{"formula": "aminated m-HfO2(001) (3.8 μ-NH2 nm⁻², 3.8 μ-OH nm⁻²)", "case": "surface O atom (bonded to 2 Hf, and to B of the adsorbate; 0.2 Å below the adsorbate-free surface's top heavy atom) beside intact adsorbed BCl3, coverage 0.95 per nm²", "xc": "HSE06 ΔSCF on r²SCAN+rVV10 geometries", "remark": "its lab check passed, but had no case like this; the surface is metastable, as it has a lower form", "O 1s BE (vs. E_vac of the adsorbate-free surface, one-point calibration to experiment) [eV]": 535.73, "binding energy offset of the oxygen 1s photoemission peak from the substrate's own peak [eV]": 1.03}
{"formula": "α-cristobalite SiO2(101) slab with single (Q3) silanols at a coverage of 4.9 nm⁻²", "case": "surface O atom (bonded to Si, and to Sb of the adsorbate; 0.3 Å below the adsorbate-free surface's top heavy atom) beside the adsorbed product of the step O-Sb(OEt)2* + H2S → O-Sb(OEt)(SH)* + EtOH (earlier: Sb(OEt)3 binds at O-H and loses OEt as EtOH), coverage 0.61 per nm²", "xc": "r²SCAN ΔSCF on r²SCAN+rVV10 geometries", "remark": "its lab check passed, but had no case like this; the product may have lower forms; less sure, as electrons probably drifted into a level that the hole pulls down", "O 1s BE (vs. E_vac of the adsorbate-free surface, one-point calibration to experiment) [eV]": 537.09, "binding energy offset of the oxygen 1s photoemission peak from the substrate's own peak [eV]": -0.89, "O 1s core-level shift from the substrate line (final-state part only) [eV]": -0.69}